Simulation summary

Task: estimate the MACE-MPA-0 (machine-learned potential) result for a neutral magnesium-on-zirconium antisite (Mg(Zr)) in Mg2ZrO4 [Fd-3m, no. 227] (28-atom cell, from the pure elements).
Answer: formation energy 5.79 eV

Task: estimate the HISS result for an ultrathin sheet of GaSF [P3m1, no. 156] (2 layers) (remark: doubtful).
Answer: electron affinity 2.85 eV

Task: estimate the DFT-HSE06 result for a (001)-oriented slab of Sr2Sn (about 10 Å thick).
Answer: calculated band gap 0.45 eV

Task: estimate the DFT-r2SCAN result for CaAg2Zn2 (100) [I4/mmm, no. 139] (8.2 Å film).
Answer: calculated band gap 0.00 eV

Q: What does DFT (LDA) give for a neutral P vacancy (site 6 of 6) in Ga2B5P6Sb [R3m] (42-atom cell)?
A: The calculated gap between filled and empty levels is 0.000 eV.

Task: estimate the DFT-r2SCAN result for LaScRhSi2 [I-4m2, no. 119].
Answer: lattice constant a 4.199 Å and lattice constant c 11.11 Å

Q: What does DFT (LDA) give for a neutral nitrogen-on-bromine antisite (N(Br)) in Ba2CN2BrI [Cm, no. 8] (28-atom cell, from the pure elements) (remark: doubtful: it includes the strain energy of another functional's geometry)?
A: The formation energy is 6.71 eV.

Q: What does N12-SX give for the (010) surface of InAlTe3 [Cc] (12.9 Å film)?
A: The calculated smallest direct gap is 1.841 eV.

Task: estimate the MACE-MPA-0 (machine-learned potential) result for CaZn2GaAl [Imm2, no. 44].
Answer: shear modulus (Hill average) 30.93 GPa, Young's modulus (Hill average) 77.85 GPa, Poisson's ratio (Hill average) 0.259, longitudinal speed of sound in a polycrystal 4.552 km/s, transverse speed of sound in a polycrystal 2.597 km/s and elastic Debye temperature 319.9 K

Task: estimate the DFT-HSE06 result for Ta4FePt (101) [P4/mcc, no. 124] (7.9 Å film).
Answer: calculated band gap 0.00 eV

Q: What does DFT-r2SCAN give for Ba5SbP2 [Fmmm, no. 69]?
A: The lattice constant a is 12.58 Å, the lattice constant b is 12.58 Å and the lattice constant c is 15.41 Å.

Task: estimate the HISS result for GaTaO4 (010) [Pnc2, no. 30] (11.6 Å film) (remark: doubtful: it includes the strain energy of another functional's geometry).
Answer: surface energy 2.01 J/m²

Task: estimate the r2SCAN+rVV10 result for WMo2VSe8 [Pmm2, no. 25].
Answer: lattice constant a 3.307 Å, lattice constant b 12.92 Å and lattice constant c 5.743 Å

Task: estimate the HSEsol+SOC result for beta-NaFeO2-type CdGeN2 (010) (6.9 Å film).
Answer: calculated band gap 2.13 eV

Task: estimate the RPA@r2SCAN result for Hf3C [P6_322, no. 182].
Answer: formation energy -0.43 eV per atom

Task: estimate the WC result for substitutional platinum on the copper site (Pt(Cu)) in Sc4ZrCu [P4/mmm, no. 123] (1 in 4).
Answer: density of states within about 0.4 eV of the Fermi level 1.373 states/eV per atom

Q: What does RPA@r2SCAN give for NaLiTiF6 [P312] (remark: doubtful: it includes the strain energy of another functional's geometry)?
A: The formation energy is -3.32 eV per atom.

Q: What does DFT-PBEsol give for VAu8 (001) [I4/mmm, no. 139] (6.0 Å film) (remark: not the ground state)?
A: The surface energy is 1.34 J/m².

Q: What does MS-PBEl give for SrAl3Si [I4mm, no. 107]?
A: The density of states within about 0.4 eV of the Fermi level is 0.371 states/eV per atom.

Task: estimate the vdW-DF3-opt1 result for BaBiS2F (100) [P4/nmm, no. 129] (10.5 Å film).
Answer: ionization energy 4.68 eV

Task: estimate the PET-OMAD-S (machine-learned potential) result for neutral interstitial boron (B(i)) in Pt5Cu6 [P1, no. 1] (33-atom cell, Pt-rich).
Answer: formation energy 0.11 eV

Q: What does PET-OMat-S (machine-learned potential) give for TiMo4 [R-3m]?
A: The formation energy is -0.13 eV per atom.

Q: What does DFT-HSE06 give for substitutional arsenic on the tellurium site (As(Te)) in Ga2S2Te [I4_1md, no. 109] (1 in 6) (remark: doubtful: it includes the strain energy of another functional's geometry)?
A: The substitution energy is 1.32 eV.

Q: What does DFT-PBEsol give for a neutral germanium-on-nickel antisite (Ge(Ni)) (next to 6 Ga, 1 Ge and 6 Ni) in Ni4Ga3Ge [R3, no. 146] (32-atom cell)?
A: The density of states within about 0.4 eV of the Fermi level is 0.351 states/eV per atom.